DFT results

Formula & Case & Functional & Remark & Result \\
\hline
aqueous cleavage of the Si-O bond of Si(OH)2-O in the ring Si(OH)2O(SiH2O)4 (a cluster model of SiO2) by H3PO4 & 3 extra explicit H2O, [etchant] = 1 M, associative pathway & PBE0-D3(BJ)/SMD//B3LYP-D4 & this method missed its lab check; the change with temperature is unreliable & log10 of the pseudo-first-order Eyring rate constant per bond in s⁻¹ at 80 °C and 1 mol/L etchant 1.4; log10 of the pseudo-first-order Eyring rate constant per bond in s⁻¹ at 160 °C and 1 mol/L etchant 1.4 \\
aqueous cleavage of the Si-Si bond of SiF-Si under the dimer of a nine-atom cage cut from Si(100) and capped with H (a cluster model of silicon) by HF & 3 extra explicit H2O, [etchant] = 1 M, associative pathway & ωB97M-V/C-PCM//B3LYP-D4 & this method missed its lab check; the change with temperature is unreliable & log10 of the pseudo-first-order Eyring rate constant per bond in s⁻¹ at 80 °C and 1 mol/L etchant -2.8 \\
the aqueous cleavage of the Si-H bond of Si(SiH3)2(OH)-H (a cluster model of silicon) by OH⁻ & 3 further explicit waters, etchant at 1 mol/L, associative path & LC-ωPBE-D3(BJ)/SMD//B3LYP-D4 & this method missed its lab check; the change with temperature is unreliable & log10 of the pseudo-first-order Eyring rate constant per bond in s⁻¹ at 80 °C and 1 mol/L etchant 4.2 \\
the aqueous cleavage of the Si-O bond of Si(CH3)3-OSiH3 (a cluster model of a low-k organosilicate) by F⁻ & 3 further explicit waters, etchant at 1 mol/L, associative path & ωB97M-V/C-PCM//B3LYP-D4 & this method missed its lab check; the change with temperature is unreliable & log10 of the pseudo-first-order Eyring rate constant per bond in s⁻¹ at 80 °C and 1 mol/L etchant -1.2 \\
acid hydrolysis of the Ti–O bond in the TiO2 cluster model Ti(OH)3-OTi(OH)3 by aqueous H3O⁺ & microsolvated by 3 additional H2O, c(etchant) = 1 mol/L, bond hydrolysis & r2SCAN-D4/SMD//B3LYP-D4 & this method missed its lab check; the change with temperature is unreliable; the metal has fewer neighbors than in many solids, so may react far more easily than its film; the metal may hold too few waters; ωB97M-V's barriers on metals are below measured ones; forms with a further bridge, which can be much lower, were left out & log10 of the pseudo-first-order Eyring rate constant per bond in s⁻¹ at 80 °C and 1 mol/L etchant 5.4; log10 of the pseudo-first-order Eyring rate constant per bond in s⁻¹ at 160 °C and 1 mol/L etchant 4.5 \\
the aqueous cleavage of the In-O bond of In(OH)2(H2O)-OSn(OH)3 (a cluster model of an oxide of In, Ga, Zn or Sn, such as IGZO or ITO) by F⁻ & 3 further explicit waters, etchant at 1 mol/L, a path on which the metal first binds the new group & r2SCAN-D4/SMD//B3LYP-D4 & this method missed its lab check; the change with temperature is unreliable; the metal has fewer neighbors than in many solids, so may react far more easily than its film; the metal may hold too few waters; ωB97M-V's barriers on metals are below measured ones; forms with a further bridge, which can be much lower, were left out & log10 of the pseudo-first-order Eyring rate constant per bond in s⁻¹ at 80 °C and 1 mol/L etchant 7.9 \\
aqueous cleavage of the Si-C bond of Si(OH)3-CH2SiH3 (a cluster model of SiC or SiCO) by two HF & 1 M pre-complexed etchant, +3 explicit H2O, associative route & LC-ωPBE-D3(BJ)/SMD//B3LYP-D4 & this method missed its lab check; the change with temperature is unreliable & log10 of the pseudo-first-order Eyring rate constant per bond in s⁻¹ at 80 °C and 1 mol/L preassociated etchant -13.8 \\
aqueous cleavage of the Si-Br bond of Si(SiH3)3-Br (a cluster model of silicon after a halogen's etch) by water (helped by F⁻) & 3 extra explicit H2O, [etchant] = 1 M, associative pathway & r2SCAN-D4/SMD//B3LYP-D4 & this method missed its lab check; the change with temperature is unreliable; rough, as its top isn't a saddle & log10 of the pseudo-first-order Eyring rate constant per bond in s⁻¹ at 80 °C and 1 mol/L etchant 6.8 \\
aqueous cleavage of the Si-O bond of Si(CH3)3-OSi(OH)3 (a cluster model of a silylated oxide or low-k film) by two HF & reactants plus 3 explicit H2O, preformed etchant complex conc. 1 M, direct non-adduct route & r2SCAN-D4/SMD//B3LYP-D4 & this method missed its lab check; the change with temperature is unreliable & log10 of the pseudo-first-order Eyring rate constant per bond in s⁻¹ at 80 °C and 1 mol/L preassociated etchant -1.6 \\
oxidation by aqueous H2SO5 of the Si–Si bond in silicon modeled as a Si(SiH3)2(OH)–SiH3 cluster & 1 mol dm⁻³ preassociated etchant, 3 further water molecules treated explicitly, oxidation in more than one elementary step & LC-ωPBE-D3(BJ)/SMD//B3LYP-D4 & this method missed its lab check; the change with temperature is unreliable & log10 of the pseudo-first-order Eyring rate constant per bond in s⁻¹ at 80 °C and 1 mol/L preassociated etchant -4.3; log10 of the pseudo-first-order Eyring rate constant per bond in s⁻¹ at 130 °C and 1 mol/L preassociated etchant -3.4 \\
hydrolytic cleavage of the Si-C bond in aqueous SiF3-CH3 (a cluster representing a low-k OSG dielectric) & associative pathway in pure water, 4 extra explicit H2O & DLPNO-CCSD(T)/CBS//B3LYP-D4 plus ωB97M-V/SMD solvation & this method missed its lab check; the change with temperature is unreliable & log10 of the pseudo-first-order Eyring rate constant per bond in s⁻¹ at 80 °C in pure water -13.2; log10 of the pseudo-first-order Eyring rate constant per bond in s⁻¹ at 160 °C in pure water -10.1 \\
aqueous oxidation of the Si-Si bond of Si(SiH3)(PH2)(OH)-SiH3 (a cluster model of silicon with phosphorus) by H2O2 & reactants plus 3 explicit H2O, etchant conc. 1 M, multistep oxidative route & PBE0-D3(BJ)/SMD//B3LYP-D4 & this method missed its lab check; the change with temperature is unreliable & log10 of the pseudo-first-order Eyring rate constant per bond in s⁻¹ at 80 °C and 1 mol/L etchant -5.0 \\
the aqueous cleavage of the Si-O bond of Si(OH)3-OSiH3 (a cluster model of SiO2) by NH2OH (by its O) & 3 further explicit waters, etchant at 1 mol/L, associative path & LC-ωPBE-D3(BJ)/SMD//B3LYP-D4 & this method missed its lab check; the change with temperature is unreliable & log10 of the pseudo-first-order Eyring rate constant per bond in s⁻¹ at 80 °C and 1 mol/L etchant -1.9 \\
Ge–H bond oxidation in GeH3-H by aqueous HO2⁻ & 3 extra explicit waters, c(etchant) = 1 mol/L, oxidation in one step & LC-ωPBE-D3(BJ)/SMD//B3LYP-D4 & this method missed its lab check; the change with temperature is unreliable; ωB97M-V's barriers for Ge and SiGe are far above those from measured etch rates & log10 of the pseudo-first-order Eyring rate constant per bond in s⁻¹ at 80 °C and 1 mol/L etchant -12.3 \\
oxidative attack of peracetic acid on the Si–Ge bond of SiH2(OH)–Ge(SiH3)3 (a cluster mimicking SiGe) in aqueous medium & reactants plus 3 explicit H2O, etchant conc. 1 M, multistep oxidative route & LC-ωPBE-D3(BJ)/SMD//B3LYP-D4 & this method missed its lab check; the change with temperature is unreliable; ωB97M-V's barriers for Ge and SiGe are far above those from measured etch rates & log10 of the pseudo-first-order Eyring rate constant per bond in s⁻¹ at 80 °C and 1 mol/L etchant -2.4 \\
reaction in which peroxyacetic acid oxidizes the Ge–Si bond of Ge(OSiH3)(SiH3)2-SiH3, a molecular model of SiGe underneath its native oxide, in water & reactants plus 3 explicit H2O, etchant conc. 1 M, multistep oxidative route & LC-ωPBE-D3(BJ)/SMD//B3LYP-D4 & this method missed its lab check; the change with temperature is unreliable; ωB97M-V's barriers for Ge and SiGe are far above those from measured etch rates & log10 of the pseudo-first-order Eyring rate constant per bond in s⁻¹ at 80 °C and 1 mol/L etchant -3.7 \\
the aqueous cleavage of the Si-N bond of Si(NH2)2-NH in the ring Si(NH2)2NH(SiH2NH)2 (a cluster model of silicon nitride) by HF & 3 further explicit waters, etchant at 1 mol/L, associative path & ωB97M-V/C-PCM//B3LYP-D4 & this method missed its lab check; the change with temperature is unreliable; probably overstates the barrier, as another protonated group would leave first; ωB97M-V's Si-N barriers are far below those from measured etch rates & log10 of the pseudo-first-order Eyring rate constant per bond in s⁻¹ at 80 °C and 1 mol/L etchant 6.4 \\
aqueous cleavage of the B-O bond of [B(OH)3-OSiH3]⁻ (a cluster model of borosilicate glass) by water (helped by H3PO4) & dissociative mechanism, 3 additional explicit waters, etchant concentration 1 mol/L & ωB97M-V/C-PCM//B3LYP-D4 & this method missed its lab check; the change with temperature is unreliable & log10 of the pseudo-first-order Eyring rate constant per bond in s⁻¹ at 80 °C and 1 mol/L etchant 5.7; log10 of the pseudo-first-order Eyring rate constant per bond in s⁻¹ at 160 °C and 1 mol/L etchant 6.9 \\
Si–H bond cleavage by H2O in the SiH(GeH3)2–H cluster model of SiGe in aqueous solution & extra explicit H2O: 3, medium: pure water, mechanism: direct with no adduct & LC-ωPBE-D3(BJ)/SMD//B3LYP-D4 & this method missed its lab check; the change with temperature is unreliable & log10 of the pseudo-first-order Eyring rate constant per bond in s⁻¹ at 80 °C in pure water -8.0; log10 of the pseudo-first-order Eyring rate constant per bond in s⁻¹ at 160 °C in pure water -5.7 \\
the aqueous cleavage of the Si-O bond of Si(OSiH3)(OH)2-OSiH3 (a cluster model of SiO2) by F⁻ & 3 further explicit waters, etchant at 1 mol/L, associative path & r2SCAN-D4/SMD//B3LYP-D4 & this method missed its lab check; the change with temperature is unreliable & log10 of the pseudo-first-order Eyring rate constant per bond in s⁻¹ at 80 °C and 1 mol/L etchant 2.9 \\
aqueous cleavage of the Si-N bond of Si(OPO(OH)2)(OH)2-NHSiH3 (a cluster model of nitride in phosphoric acid) by OH⁻ & 3 extra explicit H2O, [etchant] = 1 M, associative pathway & LC-ωPBE-D3(BJ)/SMD//B3LYP-D4 & this method missed its lab check; the change with temperature is unreliable; ωB97M-V's Si-N barriers are far below those from measured etch rates & log10 of the pseudo-first-order Eyring rate constant per bond in s⁻¹ at 80 °C and 1 mol/L etchant 4.8 \\
In–P bond cleavage in InCl2(H2O)-PH2 (a cluster model of InP) by H3PO4 in aqueous solution & 3 additional explicit water molecules, 1 M etchant, pathway in which the metal first binds the incoming group & PBE0-D3(BJ)/SMD//B3LYP-D4 & this method missed its lab check; the change with temperature is unreliable; the metal has fewer neighbors than in many solids, so may react far more easily than its film; the metal may hold too few waters; ωB97M-V's barriers on metals are below measured ones & log10 of the pseudo-first-order Eyring rate constant per bond in s⁻¹ at 80 °C and 1 mol/L etchant 5.3; log10 of the pseudo-first-order Eyring rate constant per bond in s⁻¹ at 160 °C and 1 mol/L etchant 5.0 \\
Ge–H bond oxidation in Ge(GeH3)2(OH)-H (germanium cluster model) by aqueous peracetic acid (PAA) & 3 extra explicit waters, c(etchant) = 1 mol/L, oxidation in one step & LC-ωPBE-D3(BJ)/SMD//B3LYP-D4 & this method missed its lab check; the change with temperature is unreliable; B3LYP-D4 and ωB97M-V disagree, so the saddle may be misplaced; ωB97M-V's barriers for Ge and SiGe are far above those from measured etch rates & log10 of the pseudo-first-order Eyring rate constant per bond in s⁻¹ at 80 °C and 1 mol/L etchant -8.2 \\
SiO2 etching by aqueous OH⁻ plus N(CH3)4⁺ (cluster Si(OH)3-OSiH3, Si-O bond broken) & 1 M pre-complexed etchant, +3 explicit H2O, associative route & ωB97M-V/C-PCM//B3LYP-D4 & this method missed its lab check; the change with temperature is unreliable & log10 of the pseudo-first-order Eyring rate constant per bond in s⁻¹ at 80 °C and 1 mol/L preassociated etchant 5.1 \\
cleavage of the Si–H bond in the SiGe cluster model Si(GeH3)(OH)2–H by HF in aqueous solution & 3 extra explicit H2O, [etchant] = 1 M, associative pathway & DLPNO-CCSD(T)/CBS//B3LYP-D4 plus ωB97M-V/SMD solvation & this method missed its lab check; the change with temperature is unreliable & log10 of the pseudo-first-order Eyring rate constant per bond in s⁻¹ at 80 °C and 1 mol/L etchant 0.1 \\
Si-O bond breaking (Ga silicate cluster: Si(OH)3-OGa(OH)2(H2O), etchant: HF, solvent: water) & 3 extra explicit H2O, [etchant] = 1 M, associative pathway & r2SCAN-D4/SMD//B3LYP-D4 & this method missed its lab check; the change with temperature is unreliable; the metal has fewer neighbors than in many solids, so may react far more easily than its film; the metal may hold too few waters; forms with a further bridge, which can be much lower, were left out & log10 of the pseudo-first-order Eyring rate constant per bond in s⁻¹ at 80 °C and 1 mol/L etchant 6.0 \\
the aqueous cleavage of the Si-Sn bond of SiH2(OH)-SnH3 (a cluster model of SiGeSn) by HF2⁻ & 3 further explicit waters, etchant at 1 mol/L, direct path with no adduct & PBE0-D3(BJ)/SMD//B3LYP-D4 & this method missed its lab check; the change with temperature is unreliable & log10 of the pseudo-first-order Eyring rate constant per bond in s⁻¹ at 80 °C and 1 mol/L etchant 3.0 \\
aqueous cleavage of the Si-Cl bond of Si(OSiH3)3-Cl (a cluster model of SiO2 with leftover Cl) by HF & 3 extra explicit H2O, [etchant] = 1 M, direct route, no adduct & r2SCAN-D4/SMD//B3LYP-D4 & this method missed its lab check; the change with temperature is unreliable & log10 of the pseudo-first-order Eyring rate constant per bond in s⁻¹ at 80 °C and 1 mol/L etchant 3.8 \\
the aqueous cleavage of the Ge-O bond of GeF3-OSiH3 (a cluster model of SiGe's oxide) by water & 3 further explicit waters, in pure water, associative path & ωB97M-V/C-PCM//B3LYP-D4 & this method missed its lab check; the change with temperature is unreliable & log10 of the pseudo-first-order Eyring rate constant per bond in s⁻¹ at 80 °C in pure water 6.2; log10 of the pseudo-first-order Eyring rate constant per bond in s⁻¹ at 160 °C in pure water 6.7 \\
wet-etch step in which aqueous HF2⁻ breaks the Ge-Si bond of the SiGe cluster model GeH2(OH)-SiH3 & 3 extra explicit H2O, [etchant] = 1 M, direct route, no adduct & ωB97M-V/C-PCM//B3LYP-D4 & this method missed its lab check; the change with temperature is unreliable; ωB97M-V's barriers for Ge and SiGe are far above those from measured etch rates & log10 of the pseudo-first-order Eyring rate constant per bond in s⁻¹ at 80 °C and 1 mol/L etchant -10.0 \\
aqueous Si–Si bond cleavage in SiH2(SiH3)-SiH3 (a cluster model of silicon) by H2O with the assistance of HF & 3 extra explicit H2O, [etchant] = 1 M, direct route, no adduct & r2SCAN-D4/SMD//B3LYP-D4 & this method missed its lab check; the change with temperature is unreliable & log10 of the pseudo-first-order Eyring rate constant per bond in s⁻¹ at 80 °C and 1 mol/L etchant -8.9 \\
breaking of the Y-O bond by HCl(aq) in yttrium silicate modeled as the cluster Y(OH)2(H2O)-OSi(OH)3 & 3 more waters included explicitly, 1 mol dm⁻³ etchant with its components already associated, metal first takes up the new ligand & PBE0-D3(BJ)/SMD//B3LYP-D4 & this method missed its lab check; the change with temperature is unreliable; the metal has fewer neighbors than in many solids, so may react far more easily than its film; the metal may hold too few waters; ωB97M-V's barriers on metals are below measured ones; forms with a further bridge, which can be much lower, were left out & log10 of the pseudo-first-order Eyring rate constant per bond in s⁻¹ at 80 °C and 1 mol/L preassociated etchant 7.2 \\